Simulation summary

Calculations on Co4SbAs3S4 (No. 1) with r2SCAN+rVV10 (remark: doubtful) yield a hole effective mass (harmonic mean over directions) of 0.533 m_e.
With PBEsol+D3(BJ), we obtain for ZnAgRbS2 (No. 15) a hole effective mass (harmonic mean over directions) of 0.417 m_e.
With DFT (r2SCAN), we obtain for LaKSe2 (No. 194) a hole effective mass (harmonic mean over directions) of 1.186 m_e.
With DFT (PBEsol), we obtain for Al4Ga2P3As3 (No. 115) a hole effective mass (harmonic mean over directions) of 0.258 m_e, a Hill-averaged shear modulus GH of 44.23 GPa, a Hill-averaged Young's modulus of 111.7 GPa, an elastic constant C11 of 146.6 GPa and an elastic constant C12 of 31.20 GPa.
With TM, we obtain for Ni2GeO6 (No. 12) a hole effective mass (harmonic mean over directions) of 2.555 m_e.
With WC, we obtain for Zn2KRbF6 (No. 225) (remark: doubtful) a hole effective mass (harmonic mean over directions) of 1.102 m_e.
With DFT (PBEsol), we obtain for Ag3VS3Se (R3m) a hole effective mass (harmonic mean over directions) of 0.650 m_e, a Hill-averaged shear modulus GH of 11.74 GPa, a Hill-averaged Young's modulus of 31.04 GPa, an elastic constant C11 of 45.91 GPa and an elastic constant C12 of 20.97 GPa.
Calculations on NbRuAs (F-43m) with MS-B86bl yield a hole effective mass (harmonic mean over directions) of 0.607 m_e.
With DFT (LDA), we obtain for Mg4PbSe5 (No. 44) (remark: doubtful) a hole effective mass (harmonic mean over directions) of 2.182 m_e.
With rVV10, we obtain for SiGe3S4Se4 (No. 44) (remark: doubtful) a hole effective mass (harmonic mean over directions) of 0.939 m_e.
With hybrid DFT (HSE06), we obtain for RbVOBr3Cl (P1) (remark: doubtful) a hole effective mass (harmonic mean over directions) of 2.278 m_e.
Calculations on BaSrCa2O2S2 (P3m1) with DFT (PBEsol) (remark: doubtful) yield a hole effective mass (harmonic mean over directions) of 2.910 m_e.
With DFT (r2SCAN), we obtain for Al5Ga2N7 (No. 160) a hole effective mass (harmonic mean over directions) of 0.704 m_e.
With r2SCAN+D3(BJ)-ATM, we obtain for Ga2Si2S3O3 (No. 1) a hole effective mass (harmonic mean over directions) of 1.528 m_e.
With SOGGA, we obtain for BiHgKBr3Cl3 (No. 1) (remark: doubtful) a hole effective mass (harmonic mean over directions) of 2.891 m_e.
With SCAN, we obtain for CdK2Cs2P2 (No. 166) a hole effective mass (harmonic mean over directions) of 1.470 m_e.
With AK13, we obtain for ordered Ba0.875Sr0.125O (No. 187) a hole effective mass (harmonic mean over directions) of 1.101 m_e.
Calculations on SrMgS2O8 (R-3) with r2SCAN+D3(BJ) (remark: doubtful) yield a hole effective mass (harmonic mean over directions) of 3.194 m_e.
With DFT (r2SCAN), we obtain for Mg2CdZnO4 (P-4m2) a hole effective mass (harmonic mean over directions) of 0.861 m_e.
With r2SCAN+D3(BJ), we obtain for Sn2SiGeSe8 (No. 2) (remark: doubtful) a hole effective mass (harmonic mean over directions) of 0.437 m_e.
With DFT (LDA), we obtain for SnAl2MgO6 (No. 146) a hole effective mass (harmonic mean over directions) of 1.760 m_e.
Calculations on LuH2Br (No. 166) with DFT (LDA) yield a hole effective mass (harmonic mean over directions) of 0.164 m_e.
With MGGAC, we obtain for ordered MgSe0.5Te0.5 (No. 166) a hole effective mass (harmonic mean over directions) of 0.407 m_e.
With DFT (PBEsol), we obtain for InCuSnS3 (P21/m) a hole effective mass (harmonic mean over directions) of 0.795 m_e, a Hill-averaged shear modulus GH of 11.98 GPa, a Hill-averaged Young's modulus of 33.20 GPa, a ν_VRH of 0.385 and a polycrystalline longitudinal elastic wave velocity vl of 3.425 km s⁻¹.
Calculations on K3F2Br (No. 71) with SG4 (remark: doubtful) yield a hole effective mass (harmonic mean over directions) of 1.509 m_e.
With DFT (r2SCAN), we obtain for AgScO2 (No. 194) ((0001)-plane biaxial strain: +1%, cell clamped out of plane) a hole effective mass (harmonic mean over directions) of 1.839 m_e, an E_strain of 1.885 meV/atom and an average in-plane stress (σxx + σyy)/2 (tensile > 0) of 2.765 GPa.
With AM05, we obtain for LiZrPtIn (F-43m) a hole effective mass (harmonic mean over directions) of 0.736 m_e, a Hill-averaged shear modulus GH of 72.25 GPa, a Hill-averaged Young's modulus of 183.7 GPa, an elastic constant C11 of 192.9 GPa and an elastic constant C12 of 104.0 GPa.
With DFT (PBEsol), we obtain for ordered Hg0.25Zn0.75Te (No. 8) a hole effective mass (harmonic mean over directions) of 0.150 m_e, a Hill-averaged shear modulus GH of 20.31 GPa, a Hill-averaged Young's modulus of 53.30 GPa, a max. Γ phonon freq. (computed cell) of 181.7 cm^-1, a ν_VRH of 0.312 and a polycrystalline longitudinal elastic wave velocity vl of 3.413 km s⁻¹.
Calculations on Sn2TeSe5S (No. 8) with MS0 yield a hole effective mass (harmonic mean over directions) of 0.656 m_e.
With DFT (LDA), we obtain for In2Ga3P4As (Imm2) a hole effective mass (harmonic mean over directions) of 0.138 m_e.
With mTASK, we obtain for SiSbSe3 (No. 148) a hole effective mass (harmonic mean over directions) of 0.437 m_e.
With DFT (r2SCAN), we obtain for Zn2HgMgTe4 (No. 156) a hole effective mass (harmonic mean over directions) of 0.245 m_e.